Calculated properties

According to r²SCAN+rVV10, TiO2 (anatase, 16 f.u.) with Ti partially replaced by 1 Al and 1 V (most stable of the configurations tested, unstressed, P1 space group) (remark: not checked against measurements) has a largest displacement of O from its ideal site of 0.10 Å. According to r²SCAN+rVV10, rutile-phase TiO2 containing 1 B and 1 Ta in place of Ti atoms per 8 formula units (most stable of the configurations tested, unstressed, P1 space group) (remark: not checked against measurements) has a largest displacement of O from its ideal site of 0.27 Å. According to r²SCAN+rVV10, SrHfO3 perovskite (2 Sc_Hf + 1 O vacancy per 8 f.u.) (cell relaxed to zero stress, most favorable configuration found, in space group Pm) (remark: not checked against measurements) has a largest displacement of O from its ideal site of 0.45 Å. At the r²SCAN+rVV10 level, rutile-phase TiO2 containing 1 Al and 1 Ta in place of Ti atoms per 16 formula units (lowest arrangement found, stress-free, space group Fmmm) (remark: not checked against measurements) shows a largest displacement of O from its ideal site of 0.05 Å. At the r²SCAN+rVV10 level, TiO2 (anatase, 8 f.u.) with Ti partially replaced by 2 Sc and 2 Sb (most stable of the configurations tested, unstressed, P2221 space group) (remark: not checked against measurements) shows a largest displacement of O from its ideal site of 0.13 Å. At the r²SCAN+rVV10 level, perovskite SrTiO3 with 4 Sr replaced by Ba in a supercell of 8 formula units (one quasi-random cell, (001) film at +1% biaxial strain, space group Ama2) (remark: not checked against measurements; for one orientation of the dopants) shows a largest displacement of O from its ideal site of 0.07 Å. At the r²SCAN+rVV10 level, SrHfO3 perovskite (2 Y_Hf + 1 O vacancy per 8 f.u.) (cell relaxed to zero stress, most favorable configuration found, in space group Pm) (remark: not checked against measurements) shows a largest displacement of O from its ideal site of 0.73 Å. According to r²SCAN+rVV10, TiO2 (anatase, 8 f.u.) with Ti partially replaced by 2 La and 1 Mo (most stable of the configurations tested, unstressed, P1 space group) (remark: not checked against measurements; the anatase cell is probably only metastable; the anatase cell is partly reconstructed) has a largest displacement of O from its ideal site of 1.34 Å. According to r²SCAN+rVV10, Sn-alloyed RP Sr2TiO4 (2 Ti → Sn per 4 f.u.) (lowest arrangement found, stress-free, space group Cmmm) (remark: not checked against measurements; its symmetry isn't settled) has a largest displacement of O from its ideal site of 0.11 Å. At the r²SCAN+rVV10 level, TiO2 (anatase, 8 f.u.) with Ti partially replaced by 1 Zn and 2 Sb (most stable of the configurations tested, unstressed, P2 space group) (remark: not checked against measurements) shows a largest displacement of O from its ideal site of 0.16 Å. According to r²SCAN+rVV10, CaTiO3 perovskite (2 Ta_Ti + 1 Ca vacancy per 8 f.u.) (most stable of the configurations tested, unstressed, P1 space group) (remark: not checked against measurements) has a largest displacement of O from its ideal site of 0.52 Å. According to r²SCAN+rVV10, perovskite BaTiO3 with 4 Ti replaced by Hf in a supercell of 8 formula units (one quasi-random cell, stress-free, space group Cc) (remark: not checked against measurements) has a largest displacement of O from its ideal site of 0.10 Å. At the r²SCAN+rVV10 level, perovskite BaTiO3 with 3 Ti replaced by Zr in a supercell of 8 formula units (Cm (No. 8), one SQS, σij = 0) (remark: not checked against measurements) shows a largest displacement of O from its ideal site of 0.11 Å. According to r²SCAN+rVV10, perovskite SrHfO3 with 1 Al for Hf and 1 F for O in 8 formula units (lowest arrangement found, stress-free, space group P1) (remark: not checked against measurements) has a largest displacement of O from its ideal site of 0.48 Å and a largest displacement of F from its ideal site of 0.23 Å. According to r²SCAN+rVV10, perovskite SrTiO3 with 1 Ti replaced by Hf in a supercell of 4 formula units (biaxially strained (001) film, ε = +1%, space group P1) (remark: not checked against measurements; for one orientation of the dopants) has a largest displacement of O from its ideal site of 0.30 Å. At the r²SCAN+rVV10 level, TiO2 (anatase, 16 f.u.) with Ti partially replaced by 1 Ga and 1 Ta (most stable configuration found, fully relaxed cell, orthorhombic Pmm2) (remark: not checked against measurements) shows a largest displacement of O from its ideal site of 0.05 Å. According to r²SCAN+rVV10, rutile-phase TiO2 containing 1 La and 1 Sb in place of Ti atoms per 8 formula units (most stable of the configurations tested, unstressed, C2 space group) (remark: not checked against measurements; the rutile cell is partly reconstructed; functionals give different forms of the rutile cell) has a largest displacement of O from its ideal site of 0.51 Å. According to r²SCAN+rVV10, perovskite SrTiO3 with 3 Ti replaced by Sn in a supercell of 8 formula units (single SQS, zero stress, space group P1) (remark: not checked against measurements) has a largest displacement of O from its ideal site of 0.45 Å. According to r²SCAN+rVV10, perovskite SrTiO3 with 1 Sr replaced by Ba in a supercell of 4 formula units ((001) film at -2% biaxial strain, space group Cmm2) (remark: not checked against measurements; for one orientation of the dopants; its symmetry isn't settled) has a largest displacement of O from its ideal site of 0.05 Å. At the r²SCAN+rVV10 level, perovskite SrTiO3 with 3 Ti replaced by Zr in a supercell of 8 formula units (single SQS, zero stress, space group P1) (remark: not checked against measurements) shows a largest displacement of O from its ideal site of 0.51 Å. At the r²SCAN+rVV10 level, a perovskite superlattice with SrTiO3 and SrSnO3 layered parallel to the (001) plane (space group P1, fully relaxed cell, 1/1 cation-plane repeat) (remark: not checked against measurements; its symmetry isn't settled) shows a largest displacement of O from its ideal site of 0.48 Å. At the r²SCAN+rVV10 level, perovskite SrTiO3 with 3 Sr replaced by Ba in a supercell of 4 formula units (lowest arrangement found, (001) film at 0% biaxial strain, space group Pm) (remark: not checked against measurements; for one orientation of the dopants) shows a largest displacement of O from its ideal site of 0.05 Å. At the r²SCAN+rVV10 level, the 8-formula-unit SrHfO3 perovskite supercell with 1 La substituted for Sr and 1 N for O (cell relaxed to zero stress, most favorable configuration found, in space group Pm) (remark: not checked against measurements) shows a largest displacement of O from its ideal site of 0.48 Å and a largest displacement of N from its ideal site of 0.51 Å. At the r²SCAN+rVV10 level, TiO2 (anatase, 8 f.u.) with Ti partially replaced by 1 Bi and 1 Ta (most stable of the configurations tested, unstressed, P1 space group) (remark: not checked against measurements) shows a largest displacement of O from its ideal site of 0.70 Å.